Simulation summary

According to r2SCAN+rVV10, the etch step (*O)3Si(CH3) + HF(g) → (*O)2SiF(CH3) + *OH (HF breaking the Si-O back bond) on a-SiO2 (4.1 Si-CH3/nm²) (at the silicon atom originally bound to oxygen at 1.61, 1.64 and 1.66 Å and to carbon at 1.84 Å, with the 1.66 Å bond being cleaved, 1.45 nm² slab model) (remark: one patch of a glass that a learned potential made; one site of one small amorphous model) has a highest occupied level of the slab relative to the vacuum level before reaction of -7.25 eV, an E_LUMO − E_vac of the slab before reaction of -1.11 eV and a change in outward dipole moment per cell from the initial surface to the transition state of -0.22 e Å.

According to HSE06//r2SCAN+rVV10, originally adsorbate-free Ge(100) with buckled dimer rows in p(2×2) order, with 0.8 HCl nm⁻² added by adsorption (cell area 1.28 nm²) (remark: r2SCAN+rVV10 missed its lab check on level shifts) has a vacuum-referenced valence-band maximum (VBM) of the slab of -5.41 eV and a CBM of the slab vs. vacuum of -4.56 eV.

According to r2SCAN+rVV10, the etch step (*N)2(*NH)Si(OH) + HF(g) + H2O(g) → (*N)(*NH)SiF(OH) + *NH + H2O(g) (HF breaking the Si-N back bond (to *N), with H2O as the proton's relay) on (0001)-oriented β-Si3N4 covered by OH and NH species at respective areal densities of 6.0 and 6.0 per nm² (in-plane cell area of 1.50 nm²) (remark: one edge is a state of the slab's back; the surface is metastable, as it has a lower form) has a highest occupied level of the slab relative to the vacuum level before reaction of -6.62 eV, an E_LUMO − E_vac of the slab before reaction of -1.99 eV, a highest occupied eigenvalue of the reacted slab, referenced to the vacuum level, with no gas-phase products present of -6.41 eV and an E_LUMO − E_vac of the slab (after the step, any gaseous product desorbed) of -1.77 eV.

At the HSE06//r2SCAN+rVV10 level, fluorinated alpha-Al2O3(0001) with 15.3 bridging F/nm², following adsorption of 2.9 HF/nm² (cell area 1.37 nm²) (remark: a rebuilt layer, which a real surface needn't reach) shows a vacuum-referenced valence-band maximum (VBM) of the slab of -9.24 eV and a CBM of the slab vs. vacuum of -1.41 eV.

According to r2SCAN+rVV10, the etch step (*Si)2(*SiH)SiCl + H2O(g) → (*Si)2SiCl(OH) + *SiH2 (H2O breaking the Si-Si dimer bond) on hydrogen-passivated Si(100)-2×1 surface with one hydrogen atom on each dimer atom (in-plane cell area of 1.18 nm²) (remark: its k-points omit Γ, so the gap may be too wide) has a highest occupied level of the slab relative to the vacuum level before reaction of -5.46 eV and an E_LUMO − E_vac of the slab before reaction of -3.78 eV.

According to HSE06//r2SCAN+rVV10, aminated monoclinic HfO2(001), with 3.8 bridging NH2 and 3.8 bridging OH per nm², after replacing 2.8 NH2 per nm² by Cl (cell area 1.05 nm²) (remark: a rebuilt layer, which a real surface needn't reach; the starting surface has a lower form) has a vacuum-referenced valence-band maximum (VBM) of the slab of -7.91 eV and a CBM of the slab vs. vacuum of -2.64 eV.

At the r2SCAN+rVV10 level, the etch step (*C)3Si(OH) + HCl(g) → (*C)2SiCl(OH) + *CH (HCl breaking the Si-C back bond) on OH/4H-SiC(0001) (1 OH per surface Si site) (in-plane cell area of 0.98 nm²) (remark: on the hexagonally stacked one of this polytype's two terraces) shows a highest occupied level of the slab relative to the vacuum level before reaction of -5.79 eV, an E_LUMO − E_vac of the slab before reaction of -3.01 eV and an outward supercell dipole with surface-bound products minus that of the starting surface of -0.08 e Å.